Calculated properties

We ran optB88-vdW//rev-vdW-DF2 on the reaction W((CH3)3CN)(N(CH3)2)* → W((CH3)3CN)* + N(CH3)2* on W(110) (remark: the same calculation in rev-vdW-DF2 missed its lab check) and found that its activation barrier from the adsorbed reactant is 1.26 eV.